{"formula": "amorphous Ga-Zn oxide (Ga:Zn = 5:1)", "case": "Ga atom (bonded to 4 O; 3.57 Å from the defect) at interstitial H (charge -1; as H on metal; nearest metals Ga at 1.7 Å, Ga at 1.8 Å, Ga at 2.8 Å, Ga at 3.0 Å and Ga at 3.6 Å)", "xc": "HSE06 on r²SCAN geometries", "remark": "such values missed their lab check; a learned potential made the glass; usually not the lowest form at this charge; includes a lasting rearrangement of the glass", "⁷¹Ga NMR quadrupolar coupling parameter C_Q [MHz]": -20.6}